uncovered (111) face of iridium, surface Ir atom (bonded to 9 Ir, and to N of the adsorbate; 0.1 Å above the adsorbate-free surface's top heavy atom; one of 2 alike) beside the adsorbed product of the step NH2* → NH* + H* (earlier: NH2 is adsorbed alone), coverage 0.98 per nm²
functional: r²SCAN+rVV10
remark: the product may have lower forms
shortest Ir–Ir bond length: 2.66 angstrom
longest Ir–Ir bond: 2.82 angstrom
length of the Ir-N bond to the adsorbed species: 1.99 angstrom